DFT results

formula  method  segregation energy at the deepest site [eV]  volume added per dissolved atom [Å³]
Pt alloyed with Sn (T = 700 K)  r²SCAN  -0.490  3.772
As in Pt at 700 K  r²SCAN  -1.461  1.205
Pt alloyed with I (T = 450 K)  r²SCAN  -1.504  8.119
O in Pt at 700 K  r²SCAN  -1.077  0.959